First-principles data

[DD-RSH-CAM] Si2BC2P (Cmc21, no. 36): calculated excess of the least direct gap over the band gap by DD-RSH-CAM = 0.00 eV
[DFT (r2SCAN)] Sr2Ag3Se4 (P-3m1): density = 5.62 g/cm³, energy above competing phases = 85 meV/atom, cohesive energy = 3.52 eV/atom, states at Fermi level = 0.53 per eV per atom
[DFT (r2SCAN)] Pb3Cd2S3F4 (C2, no. 5): density = 6.63 g/cm³, energy above competing phases = 33 meV/atom, cohesive energy = 3.54 eV/atom
[DFT (r2SCAN)] ScNbFeAl3 (R3m, no. 160): mean energy of a set of vacancies = 2.23 eV